First-principles data

| Formula | Space group | System | Method | Remark | Result |
|---|---|---|---|---|---|
| VCu | P4/mmm, tetragonal | - | LDA | - | density of states within about 0.2 eV of the Fermi level 1.075 states/eV per atom; mean Fermi velocity 4.099 10⁵ m/s |
| HfNb2Cu | P4/mmm, tetragonal | - | LDA | - | volume 16.4 Å³ per atom |
| ScMn3S4 | R-3m | - | optPBE-vdW | - | energy of formation -1.02 eV per atom |
| Ag2MgSiTe4 | I-4, tetragonal | - | GGA-PBEsol | - | energy of formation -0.22 eV per atom |
| MoSeTe | Cm | - | LDA | doubtful | mean electron mass 0.56 electron masses |
| ZrV2Ti3Ge2Si | Amm2, orthorhombic | - | MACE-MPA-0 (machine-learned potential) | - | shear modulus (Hill average) 67.19 GPa; Young's modulus (Hill average) 174.5 GPa; Poisson's ratio (Hill average) 0.299; longitudinal speed of sound in a polycrystal 6.318 km/s; transverse speed of sound in a polycrystal 3.385 km/s; elastic Debye temperature 446.2 K |
| 2H-NbS2 | P63/mmc | -1% uniaxial strain along [11-20] | r2SCAN+D3(BJ) | - | volume 19.0 Å³ per atom |
| ZrV2N | P4/nmm | - | HSE | - | lowest optical phonon at the zone centre (negative if imaginary) -88.31 cm⁻¹ |
| ZrMn2Cd3 | P4/mmm | - | r2SCAN-L | - | density of states within about 0.4 eV of the Fermi level 0.667 states/eV per atom; largest spin moment on one atom 3.809 μB |
| CaSnCl4 | C2/m, monoclinic | - | rev-vdW-DF2 | doubtful | hole mass (harmonic mean over directions) 1.102 m_e |
| CsCoC4O4 | I-4, tetragonal | - | HSE | - | energy of formation -0.81 eV per atom |
| Tl8Al | I4/mmm, tetragonal | - | r²SCAN | - | calculated band gap 0.00 eV |
| ReNiSn | F-43m | - | GGA-PBEsol | - | energy of formation 0.53 eV per atom |
| Cu2CdSnSe4 | Pmm2, orthorhombic | - | GGA-PBEsol | - | reflectance at 589 nm 28.89 %; refractive index at 589 nm 2.960; extinction coefficient at 589 nm 0.983; refractive index at 193 nm 1.804; extinction coefficient at 193 nm 2.079 |
| B4N3Sb | Amm2, orthorhombic | on the lattice of B4N3As | HSE | - | density of states within about 0.2 eV of the Fermi level 0.067 states/eV per atom |
| TiMoSi2C4 | P3m1 | - | HSE | - | density of states within about 0.2 eV of the Fermi level 0.136 states/eV per atom |
| C6H8Cl2N2Pd | P2/c, monoclinic | +2% biaxial strain in the (010) plane | r2SCAN+rVV10 | - | calculated band gap 1.66 eV |
| Sr3Ga2Se6 | I4/mmm, tetragonal | - | vdW-DF | - | density of states within about 0.4 eV of the Fermi level 0.272 states/eV per atom |
| Ca2MoO5 | I4mm, tetragonal | - | HSE | - | energy of formation -2.49 eV per atom |
| VCrP8 | C2, monoclinic | on the lattice of TiCrP8 | LDA | - | density of states within about 0.2 eV of the Fermi level 0.369 states/eV per atom; spin polarisation near the Fermi level -11.94 %; largest spin moment on one atom 0.406 μB |
| CrMoF6 | R-3, rhombohedral | - | HSE | - | calculated band gap 2.76 eV |
| Mg4Pt2GaPb | P-6m2, hexagonal | - | MACE-MPA-0 (machine-learned potential) | - | bulk modulus 80 GPa |
| La3B2C2O2 | C2/m, monoclinic | - | TM | - | volume 14.6 Å³ per atom |
| NiPO4 | I4_1/a, tetragonal | at 6 GPa | HISS | doubtful | calculated band gap 2.37 eV |